three-reactant thermal ALD of platinum on the Pt(111) facet, with a PtF₆ dose, then a HI dose, then a H₂ dose, doses: 10 Pa for 2 s then 100 Pa for 10 s then 100 Pa for 10 s, with 5 s purges by a mean-field microkinetic model on r2SCAN+rVV10//rev-vdW-DF2 (worse than guessing on published processes) (remark: this model missed its lab check; self-limited growth) => net Pt growth per cycle (100 °C) 4.5 atoms/nm²